DFT results

rutile TiO₂ (space group No. 136), Cu-for-Ti substitution, charge -1, spin 1, about D2h symmetry, nucleus: Ti with 6 O at 1.90 to 1.99 Å, 2.92 Å from the atom with the most spin, mean of 2 alike
functional: HSE06
remark: not checked against measurements
quadrupole coupling eQVzz/h of ⁴⁷Ti: -18.8 MHz
field-gradient asymmetry η: 0.75

β-Si₃N₄, Ti interstitial, charge +1, spin 3/2, about S6 symmetry, nucleus: Ti with 6 N at 2.43 Å, part of the defect and with the most spin
functional: HSE06
remark: not checked against measurements
quadrupole coupling eQVzz/h of ⁴⁷Ti: 15.7 MHz
field-gradient asymmetry η: 0.00

antiferrodistortive SrTiO₃, Sr-site vacancy, charge -1, spin 1/2, about C1 symmetry, nucleus: Ti with 6 O at 1.85 to 2.08 Å, 2.08 Å from the atom with the most spin, mean of 2 alike
functional: r2SCAN on HSE06 geometries
remark: this charge is never the stable one; some of the distortion may be the host's own
quadrupole coupling eQVzz/h of ⁴⁷Ti: 8.33 MHz
net spin on the atom (in its Voronoi cell): -0.025 electrons